First-principles data

MAX-phase Zr<sub>2</sub>InN; TPSS; density of states N(E) averaged over approximately E<sub>F</sub> ± 0.4 eV 0.407 states/eV per atom
hexagonal Mo1 S4 Se2 W2 (space group #187), Bi atom occupying a Mo lattice site, site fraction 1/4; HSE06+D3(BJ) (remark: doubtful: it includes the strain energy of another functional's geometry); energy of substitution 6.9 eV